Computed values

## N2O* → NO* + N* step on an Ru(0001) slab with 3.1 Me-amd per nm² already adsorbed, 1.59 nm² cell, Me-amd: N,N'-dimethylacetamidinate
RPBE//rev-vdW-DF2 results
remark: the clean surface's cell may differ in width; the top lies below the separated reactants or products
E_TS(covered) − E_TS(clean), both relative to the gas phase: 0.55 eV

## (CH3)2NNH2* → N(CH3)2* + NH2* on the Ir(111) surface with 1.9 (Cp) nm⁻² preadsorbed, surface cell area 1.61 nm²
RPBE//rev-vdW-DF2 results
remark: the layer has a lower arrangement that the search missed; the clean surface's cell may differ in width
E_TS(covered) − E_TS(clean), both relative to the gas phase: 0.76 eV